Computed values

Task: estimate the HSE06 result for a regular C-C bond with an additional N near the polar 4H-SiC/SiO2 interface (model 4) (1.1 Å from the SiO2/4H-SiC(0001) Si-face interface (interface 1), on the 4H-SiC side) (remark: one site in one model; one charge is only metastable; the passivant doesn't stay bonded at the defect; the defect moves or rebonds away from this site; includes a wider rearrangement of the stack; this method missed its lab check).
Answer: thermodynamic charge-state transition energy (+2/+1) measured from the valence band top of 4H-SiC -0.32 eV